First-principles data

RhBi in P4/nmm, (001) surface
functional: optB86b-vdW
surface energy: 0.23 J/m²

Bi2HgO2SSe in Pmm2
functional: r2SCAN
formation energy: -0.80 eV per atom